Simulation summary

Hf(NEtMe)4 adsorbed on bare Ru(0001) (molecularly adsorbed at 0.63 per nm²) was studied in r2SCAN+rVV10, where its shortest bond from adsorbate Hf to surface Ru equals 2.83 Å, its shortest bond from adsorbate N to surface Ru equals 2.22 Å, its shortest bond from adsorbate H to surface Ru equals 2.07 Å, its largest change in Hf-N bond length on adsorption equals 0.130 Å, its largest change in C-H bond length on adsorption equals 0.030 Å and its largest change in C-N bond length on adsorption equals 0.025 Å.